With DFT-r2SCAN, we obtain for interstitial B at the Σ9 (114)[1-10] symmetric tilt grain boundary in bcc Mo (one B atom per 0.21 nm² of boundary, pulled along its normal at 0 K with the lateral lattice held, 36-site bicrystal 4.5 Å across at its narrowest with boundaries 14 Å apart, strain counted from the clean bicrystal's length, tension positive) an axial stress at an applied strain of 18% of 38.1 GPa, an axial stress at an applied strain of 21% of 40.0 GPa and an axial stress at an applied strain of 21.75% of 40.4 GPa.